Simulation summary

compound & symmetry & case & functional & result \\
\hline
NpAs2 (neptunium diarsenide) & #129 & neutral neptunium self-interstitial (Np_i), 24-site supercell, μ_Np at the Np-rich limit & MACE-MPA-0 (machine-learned potential) & defect formation energy 2.49 eV \\
Li3AgCu2P2S8 & C2 & - & DFT-PBEsol & V/N 18.6 A^3/atom \\
Ge5Si3C2(100) surface & #44 & 3.6 Å thin film & DFT-HSE06 & WF 4.47 eV \\
A15 triniobium germanide & - & rhodium at the germanium position (RhGe), 1 out of 8 & r²SCAN+SOC & electronic density of states near the Fermi level (within about 0.4 eV) 0.932 states/eV per atom \\
orthorhombic SrCuO2 & - & ruthenium at the copper position (RuCu), 1 out of 8 & DFT-r2SCAN & electronic density of states near the Fermi level (within about 0.4 eV) 0.196 states/eV per atom \\
BaAuNiSn2(100) surface & #129 & 9.4 Å thin film & DFT-r2SCAN & avg. NN distance rNN 2.779 Å; slab thickness between the outermost nuclei 7.627 Å; min. internuclear distance 2.522 Å \\
Ti4MnSe8 & #216 & - & PET-OMat-S (machine-learned potential) & bulk modulus K 47 GPa \\
Mg5SSe4 & #71 & arsenic at the sulfur position (AsS), 1 out of 7 & AM05 & total spin magnetic moment of the cell 1.001 μB; largest atomic spin magnetic moment 0.252 μB \\
MgScPt & #189 & - & DFT-r2SCAN & E_form -0.95 eV per atom \\
Pb2CdS3(001) surface & #71 & 6.1 Å thin film & DFT-HSE06 & electron affinity (EA) 4.12 eV \\
Cu2Si & #189 & neutral silicon monovacancy (VSi) (site 2 of 2), 27-atom host supercell & DFT-r2SCAN & average outward breathing displacement of the defect's nearest neighbours -0.123 Å; maximum host-atom displacement 0.656 Å \\
ZrP (zirconium monophosphide) & #160 & sulfur at the phosphorus position (SP) (site 2 of 2), 1 out of 14 & DFT-HSE06 & electronic density of states near the Fermi level (within about 0.4 eV) 0.247 states/eV per atom \\
Ga4Al3N7 & Cm & - & rev-vdW-DF2 & calculated widest DOS gap near the Fermi level EF 2.681 eV; calculated electronic gap between occupied and empty levels 2.681 eV \\
YRuO4(001) surface & #14 & 3.6 Å thin film & HISS+SOC & electronic density of states near the Fermi level (within about 0.2 eV) 0.306 states/eV per atom \\
PtSnMoS6 & #149 & - & r²SCAN+rVV10 & V/N 21.0 A^3/atom \\
PdAgTl2Cl6 & Fm-3m & Zn substituting for Tl, 1 in 8 & PBEsol+DMFT & long-time d-shell moment in the paramagnet (maximum over sites) 0.286 μB; instantaneous d-shell moment (maximum over sites) 1.012 μB \\